Computed values

With HSE06 hybrid DFT, we obtain for F on O's site next to Si on La's site in hexagonal La2O3 [P-3m1] (charge +1, spin 1/2, on the O site with 6 La at a mean 2.73 Å, about C1 symmetry, nucleus: La with 7 O at 2.32 to 2.88 Å, 3.76 Å from the atom with the most spin) (remark: hardly checked against measurements for such a metal; this charge is never the stable one; the cell is far too small for this state; the orbital term is left out, and may be large; the isotropic part lacks core polarization) a principal ¹³⁹La hyperfine coupling of smallest magnitude of 55.4 MHz, an intermediate-magnitude principal value of the ¹³⁹La hyperfine tensor of 61.3 MHz and a largest-magnitude principal value of the ¹³⁹La hyperfine tensor of 72.3 MHz.